Calculated properties

AM05 gives PtRh2 (I4/mmm) a DOS within ~0.2 eV of EF of 1.643 states/eV per atom and a mean Fermi velocity ⟨vF⟩ of 4.098 10⁵ m/s.